Simulation summary

PBEsol predicts that BaMg<sub>2</sub>P<sub>2</sub>O<sub>8</sub> in R-3 has a ΔE<sub>f</sub> of -2.79 eV atom⁻¹.

r²SCAN predicts that nickel at the aluminum position (Ni<sub>Al</sub>) in ZnAl<sub>2</sub>Te<sub>4</sub> (zinc aluminum telluride) in P-42m (1 in 8) has an energy of substitution of 2.14 eV.

HSE06+D3(BJ) gives GdTe<sub>3</sub> (gadolinium tritelluride) in Cmcm a calculated bandgap energy of 0.00 eV.

PBEsol gives a (100) film of NbPt3 (about 9 Å thick, with Pd for the outermost Pt) a work function of 4.85 eV.

r²SCAN+D3(BJ)-ATM predicts that nitrogen at the sulfur position (N<sub>S</sub>) (site 2 of 2) in SeS (selenium monosulfide) in P2<sub>1</sub>2<sub>1</sub>2<sub>1</sub> (1 in 16) has a total magnetic moment per cell of 1 Bohr magnetons and a largest local spin magnetic moment μ<sub>spin</sub> of 0.319 Bohr magnetons.

HLE16 gives antimony at the germanium position (Sb<sub>Ge</sub>) in SnGeO<sub>3</sub> in P2<sub>1</sub>/c (1 in 8) a largest local spin magnetic moment μ<sub>spin</sub> of 0.181 Bohr magnetons.

PET-MAD-S 1.6 (machine-learned potential) predicts that a neutral Zn vacancy (next to 1 As, 1 Br and 2 I) in Zn3AsBr2I in Pm (28-atom cell, from the pure elements) has an E<sub>f</sub> of 2.11 eV.

BEEF-vdW predicts that ordered InGaSe<sub>2.5</sub>Te<sub>0.5</sub> in Cm (remark: doubtful: it includes the strain energy of another functional's geometry) has a ΔE<sub>f</sub> of -0.43 eV atom⁻¹.

HSE06 predicts that K<sub>2</sub>CuVSe<sub>4</sub> in Fddd has a calculated direct gap E<sub>g</sub>,dir of 2.104 eV.

r²SCAN predicts that a neutral vacancy on the titanium sublattice (V<sub>Ti</sub>) in TiNb<sub>3</sub>C<sub>2</sub>N<sub>2</sub> in R3m (32-atom cell, from the pure elements) has an E<sub>f</sub> of 4.92 eV.

PBEsol predicts that aluminum at the mercury position (Al<sub>Hg</sub>) in ordered Cd<sub>0.4</sub>Hg<sub>0.4</sub>Zn<sub>0.2</sub>S in F222 (1 in 6) has an energy of substitution of -1.25 eV.

HSE12 gives a sheet of Mg2VI6 in P-31m (2 layers) a calculated bandgap energy of 4.51 eV.

r²SCAN predicts that SrCu<sub>3</sub> in C2/m has a lattice parameter a of 9.255 angstrom, a cell parameter along the b axis of 5.343 angstrom and a unit-cell parameter c of 8.979 angstrom.

SevenNet-0 (machine-learned potential) predicts that CaRhP in P213 has a mean atomic volume of 20.0 Å3/atom.

SevenNet-l3i5 (machine-learned potential) gives LiCrSe<sub>2</sub> in R-3m an elastic constant C<sub>44</sub> of 17.98 GPa, a Hill-averaged Poisson ratio of 0.288, an aggregate compressional wave velocity V<sub>P</sub> of 3.977 km/s, a speed of sound (shear waves, polycrystal) of 2.170 km/s and a Debye temperature from elastic constants of 271.2 K.

PBEsol+DMFT predicts that tin at the cobalt position (Sn<sub>Co</sub>) in Co<sub>3</sub>CuS<sub>8</sub> in R-3 (1 in 6) has a highest long-lived on-site d-electron moment in the paramagnetic (PM) phase of 0.948 Bohr magnetons and a largest instantaneous d-shell magnetic moment of 1.569 Bohr magnetons.